Computed values

Rb₄AuCl₃ (Pm-3m) / HSE06 hybrid DFT / calculated smallest direct gap 4.319 eV